First-principles data

Formula & System & Theory & Remark & Surface stress along the 5.25 Å cell edge (tensile positive) [N/m] & Surface stress component perpendicular to the 5.25 Å axis (positive in tension) [N/m] & Magnitude of the surface shear stress along the 5.25 Å cell edge [N/m] \\
\hline
freestanding HfO2 membrane with (110) faces and 8 cation layers, derived from the monoclinic P21/c polymorph & with 1 NH3 taken up on each face per 38 Å² cell & r2SCAN+rVV10 & not checked against measurements & -2.33 & 0.78 & 0.10 \\